| crystal | symmetry | method | result |
|---|---|---|---|
| Sc4RhZn3 | Pmmm | r2SCAN meta-GGA | elastic constant (C11) 131 GPa; elastic constant (C12) 73.6 GPa; elastic constant (C13) 81.1 GPa; elastic constant (C22) 166 GPa; elastic constant (C23) 33.3 GPa; elastic constant (C33) 170 GPa |
| Mg2AuGa2 | C2/m | r2SCAN meta-GGA | elastic constant (C44) 27.2 GPa; elastic constant (C55) 41.6 GPa; elastic constant (C66) 26.0 GPa; elastic constant (C15) 0.9 GPa; elastic constant (C25) 10.7 GPa; elastic constant (C35) -3.2 GPa |
| CaS$_{4}$Y$_{2}$ | Cmcm | r2SCAN meta-GGA | elastic constant (C11) 143 GPa; elastic constant (C12) 40.3 GPa; elastic constant (C13) 34.0 GPa; elastic constant (C22) 115 GPa; elastic constant (C23) 52.6 GPa; elastic constant (C33) 108 GPa |
| triclinic B$_{2}$Mg$_{2}$O$_{5}$ | - | r2SCAN meta-GGA | elastic constant (C24) 10.0 GPa; elastic constant (C25) 2.2 GPa; elastic constant (C26) -48.7 GPa; elastic constant (C34) 27.2 GPa; elastic constant (C35) 28.4 GPa; elastic constant (C36) 8.8 GPa |
| AgAl$_{3}$Y$_{2}$ | Cm | r2SCAN meta-GGA | elastic constant (C44) 58.8 GPa; elastic constant (C55) 42.1 GPa; elastic constant (C66) 62.7 GPa; elastic constant (C15) 1.6 GPa; elastic constant (C25) 5.4 GPa; elastic constant (C35) 8.0 GPa |
| O$_{6}$SnV$_{2}$ | C2/m | r2SCAN meta-GGA | elastic constant (C44) 80.4 GPa; elastic constant (C55) 107 GPa; elastic constant (C66) 65.4 GPa; elastic constant (C15) 3.0 GPa; elastic constant (C25) -23.9 GPa; elastic constant (C35) 0.5 GPa |
| Ba$_{4}$Ir$_{2}$O$_{9}$ | P$\bar{3}$m1 | r2SCAN meta-GGA | elastic constant (C11) 184 GPa; elastic constant (C12) 69.0 GPa; elastic constant (C13) 67.9 GPa; elastic constant (C33) 101 GPa; elastic constant (C44) 61.6 GPa; elastic constant (C14) -10.3 GPa |
| Ni3Cu | Pmm2 | r2SCAN meta-GGA | elastic constant (C11) 340 GPa; elastic constant (C12) 115 GPa; elastic constant (C13) 160 GPa; elastic constant (C22) 367 GPa; elastic constant (C23) 119 GPa; elastic constant (C33) 317 GPa |